Computed values

At the PBEsol ΔSCF on r2SCAN geometries level, the H_i–Re_W center in 2H-WSe2 (2H polytype, at the measured lattice, charge 0, atom: Re with 6 Se at 2.44 to 2.58 Å and 2 W at 2.97 to 2.99 Å, part of the defect) (remark: such values missed their lab check, which had only other elements; the frozen core may make Re's shifts too large) shows a Re 4f binding energy minus that of rhenium substituting for tungsten in charge state +1 of -1.18 eV.